DFT results

According to r2SCAN, a Ta-on-W substitution (site 2 of 3) in TiW<sub>3</sub>Al<sub>2</sub>C<sub>2</sub> in P3m1, No. 156 (1-in-12 replacement) has a ΔE<sub>sub</sub> of -1.2 eV.

At the PBEsol level, Si substituting for Sb in rock-salt SnSb in Fm-3m (1 in 16) shows a ΔE<sub>sub</sub> of 0.9 eV.

At the MACE-MPA-0 (machine-learned potential) level, Au substituting for Ir in SrIr2 in Fd-3m (1 in 16) shows a ΔE<sub>sub</sub> of -0.6 eV.

According to PBEsol, Sb substituting for Mg in PbMgSe2 in R-3m (1 in 7) (remark: doubtful) has a ΔE<sub>sub</sub> of 2.8 eV.

At the SevenNet-l3i5 (machine-learned potential) level, a Si-on-Al substitution (site 2 of 5) in WMoAl<sub>10</sub> in P312, No. 149 (1-in-30 replacement) shows a ΔE<sub>sub</sub> of 0.3 eV.

At the PET-OMAD-S (machine-learned potential) level, a Se-on-Te substitution (next to 2 Mo and 1 Re) in MoReS<sub>2</sub>Te<sub>2</sub> in Imm2, No. 44 (1-in-8 replacement) shows a ΔE<sub>sub</sub> of -0.2 eV.

According to RPBE+D3, O substituting for N (site 3 of 8) in Si5GeN8 in Pm (1 in 16) (remark: doubtful: it includes the strain energy of another functional's geometry) has a ΔE<sub>sub</sub> of 0.2 eV.

At the SevenNet-l3i5 (machine-learned potential) level, a N-on-O substitution (site 4 of 6) in Mg<sub>3</sub>CdZn<sub>2</sub>O<sub>6</sub> in P3m1, No. 156 (1-in-18 replacement) shows a ΔE<sub>sub</sub> of 4.0 eV.

At the PBE level, an O-on-N substitution in Ge<sub>3</sub>N<sub>4</sub> in I-43d, No. 220 (1-in-16 replacement) (remark: doubtful: it includes the strain energy of another functional's geometry) shows a ΔE<sub>sub</sub> of -0.7 eV.

According to PET-OMat-S (machine-learned potential), a Ni-on-Si substitution (site 3 of 3) in ZrTi<sub>3</sub>Si<sub>4</sub> in Cmc2<sub>1</sub>, No. 36 (1-in-16 replacement) has a ΔE<sub>sub</sub> of 0.7 eV.

At the MACE-MPA-0 (machine-learned potential) level, Cu substituting for Ni (12-fold site) in Ti3Ni4 in R-3 (1 in 16) shows a ΔE<sub>sub</sub> of 0.6 eV.

According to TPSS, a Se-on-P substitution (site 2 of 2) in Al<sub>4</sub>P<sub>3</sub>As in P-4m2, No. 115 (+1.5% biaxial strain in the (001) plane, 1/12 doping) (remark: doubtful: it includes the strain energy of another functional's geometry) has a ΔE<sub>sub</sub> of 0.5 eV.

According to r2SCAN, Lu substituting for La (site 2 of 2) in cubic La2O3 in Ia-3 (1 in 16) has a ΔE<sub>sub</sub> of -0.1 eV.

At the LDA level, Se substituting for P in BaAl2P2 in P63/mmc (1 in 12) (remark: doubtful: it includes the strain energy of another functional's geometry) shows a ΔE<sub>sub</sub> of -0.5 eV.

At the PBEsol level, a Na-on-Ca substitution in Ca<sub>2</sub>ZnP<sub>2</sub> in I4/mmm, No. 139 (1-in-10 replacement) shows a ΔE<sub>sub</sub> of 2.2 eV.

At the PBE level, Se at a substitutional site in S in P3<sub>2</sub>21, No. 154 (1-in-27 replacement) shows a ΔE<sub>sub</sub> of 0.1 eV.